{"compound": "Mo(NtBu)2(NMe2)2 adsorbed on amorphous SiO2 with 4.1 OH per nm²", "system": "coverage 0.34 per nm², intact", "method": "r²SCAN+rVV10", "remark": "one small patch, and a learned potential made the glass; the surface is metastable, as it has a lower form; at best metastable, as a reacted form is lower in r2SCAN+rVV10", "smallest H-acceptor separation among surface-donated O-H···N hydrogen bonds [Å]": 1.81, "largest-magnitude change in Mo-N bond length on adsorption (signed) [Å]": 0.039, "largest-magnitude change in C-N bond length on adsorption (signed) [Å]": 0.022}
{"compound": "amorphous InGaZnO4 of low density (4.75 g/cm³)", "system": "O atom (of a hydroxyl; neighbours Zn at 2.02 Å (which has 4 O), In at 2.09 Å (5 O); H at 0.982 Å; 0.98 Å from the defect) at interstitial H (charge -1; as a hydroxyl; nearest metals Zn at 2.4 Å, In at 2.6 Å, In at 2.6 Å, In at 2.9 Å and Zn at 3.2 Å)", "method": "LAK ΔSCF on r²SCAN geometries", "remark": "a learned potential made the glass; it may ionize in a larger cell; metals trap two of the electrons, and in HSE06 such forms are almost never as stable as charge +1; without the cell's charged background, about 0.2 eV higher per unit of positive charge", "ΔBE(O 1s) relative to the O mean in the defect-free film [eV]": 1.20}
{"compound": "adsorbate-free m-HfO2(-111)", "system": "ligand transfer O* + SO2Cl2 → O-SO2Cl* + Cl*, which hands Cl to a top Hf atom (originally bonded to 6 O), 1.31 nm² cell", "method": "HSE06-D3(BJ)//r²SCAN+rVV10", "remark": "not checked against measurements; the barrier may be largely the molecule's release from another site; the ligand ends on another atom", "reaction barrier with respect to the adsorbed reactant [eV]": 0.36, "energy of the TS referenced to the separated reactants [eV]": -0.65, "reverse barrier [eV]": 2.17, "highest overall barrier between any state and a later state on the energy profile [eV]": 0.36}
{"compound": "gaseous SiCl(SH)", "system": "name: chloro(sulfanyl)silicon", "method": "ωB97M-V//ωB97X-D3(BJ)", "cation relaxation energy (E_relaxed − E_neutral geometry) [eV]": -0.37, "ΔE_relax (anion, neutral geometry → anion geometry) [eV]": -0.29}
{"compound": "GeCl4 adsorbed on Si(100)-(2×1), with one OH and one H on each dimer, and every OH on the same side of the row", "system": "coverage 0.85 per nm², reacted: split into GeCl3 (on Si) and Cl (on Si), 1 Ge-Cl bond opened", "method": "ωB97M-V//r²SCAN+rVV10", "remark": "not checked against measurements; the clean slab may have lower forms; other products may be lower", "ΔE_ads, reactive, from the gas phase (exothermic < 0) [eV]": -1.50}
{"compound": "reaction Ti(N(CH3)2)3(NH3)(Cp)* → Ti(N(CH3)2)3(NH2)(Cp)* + H* on N/Ti-terminated TiN(100)", "method": "optB88-vdW//rev-vdW-DF2", "remark": "this method puts whole depositions too far uphill", "ΔE_rxn (species adsorbed separately) [eV]": 0.31}
{"compound": "gaseous GeH3(NH2)", "system": "name: aminogermane", "method": "binary-encounter-Bethe (BEB) theory on Hartree-Fock orbitals with an ωB97M-V threshold", "remark": "not checked against measurements", "total electron-impact ionization cross section at 70 eV [Å²]": 7.13, "total electron-impact ionization cross section at 100 eV [Å²]": 6.79, "total electron-impact ionization cross section at 200 eV [Å²]": 5.21, "total electron-impact ionization cross section at 500 eV [Å²]": 2.98, "total electron-impact ionization cross section at 1000 eV [Å²]": 1.78}
{"compound": "single gallium atom substituted into the ruthenium lattice 4.2 Å beneath the (0001) face", "method": "rev-vdW-DF2", "vertical position of Ga above the clean surface's outermost atoms [Å]": -4.21, "Ga displacement from the ideal lattice site [Å]": 0.02, "nearest Ga–Ru separation [Å]": 2.67, "QTAIM charge of Ga [e]": 0.38, "greatest distance moved by a host atom [Å]": 0.04}
{"compound": "the reaction SiClOCH(CH3)2* → SiOCH(CH3)2* + Cl* on Si-terminated C54-TiSi2(111)", "method": "RPBE//rev-vdW-DF2", "remark": "not checked against measurements", "ΔE_rxn (species adsorbed separately) [eV]": 0.43}
{"compound": "zinc blende GaAs", "space_group": "F-43m, #216", "system": "gallium-site vacancy, charge 0, spin 3/2, about C3v symmetry, nucleus: As with 4 Ga at 2.45 to 2.47 Å, 4.02 Å from the atom with the most spin, mean of 3 alike", "method": "DD-PBE0 on HSE06 geometries", "remark": "rough, as it's sensitive to the k-mesh", "quadrupole coupling constant e²qQ/h of ⁷⁵As [MHz]": 17.8}
{"compound": "layered hexagonal GaN doped with 16.7 cat% In, held flat", "system": "stress-free, one quasi-random Ga40In8N48 cell", "method": "DFT-r2SCAN", "remark": "not checked against measurements", "lattice parameter a [Å]": 3.368, "c-axis lattice constant [Å]": 4.828}
{"compound": "perovskite BiScO3", "system": "stress-free, space group R3c, pseudocubic axes a ≤ b ≤ c, single domain at 0 K and fixed strain", "method": "r²SCAN+rVV10 with PBEsol's Born charges and ε∞", "remark": "not checked against measurements; the cell is polar, so this may be a frozen ferroelectric's response", "effective dielectric constant along the c axis over a ±1 MV/cm field range": 44.0, "ΔP_c at 1 MV/cm (E ∥ c, stiffer sense) [μC/cm2]": 3.38, "energy-storage density W at E = 1 MV/cm (E ∥ c, stiffer polarity) [J/cm³]": 1.63, "field-induced polarisation along c at 1 MV/cm, softer sense [μC/cm2]": 4.24, "capacitive energy density at a c-axis field of 1 MV/cm (dielectrically softer polarity) [J/cm³]": 2.22}
{"compound": "pristine Mo(110)", "system": "reaction Mo(cht)(CO)3 → Mo(cht)(CO)2* + CO* (Mo(cht)(CO)3 = tricarbonyl(cycloheptatriene)molybdenum) at a full inhibitor layer of pyridine (bound by pyridine → C5H4N* + ½ H2; 4.6 per nm²), less one molecule per cell,, 1.54 nm² cell, gas at 10 Pa", "method": "transition-state theory on rev-vdW-DF2//r²SCAN+rVV10", "remark": "not checked against measurements; from a constrained structure, not a true saddle; the inhibitors move aside, over an unknown barrier; the top may be a constrained point on the way into the layer; with estimated vibrations", "Arrhenius activation energy referenced to the adsorbed state at 250 °C [eV]": 1.47, "common logarithm of the forward reaction rate coefficient (per second, from the adsorbed state) at 250 °C": -3.5, "log10 of the reaction probability at 250 °C": -16.1}
{"compound": "the reaction SiHOH* → OH* + SiH* on W(110)", "method": "harmonic transition-state theory on r²SCAN+rVV10//rev-vdW-DF2", "remark": "the same calculation in rev-vdW-DF2 missed its lab check on barriers", "log10 of the forward rate constant in s⁻¹ at 200 °C": 3.4, "log10 of the forward rate constant in s⁻¹ at 300 °C": 5.0, "log10 of the forward rate constant in s⁻¹ at 400 °C": 6.0, "log10 of the reverse reaction rate per site in s⁻¹ at unit coverages and 300 °C": 3.3}